DFT results

We ran DFT (r2SCAN) on N at an interstitial site (N_{i}) in silicon (Si) (charge -1, C2 symmetry, atom: the defect's N, with 2 Si as neighbours) and found that its Si-N-Si angle is 141 deg.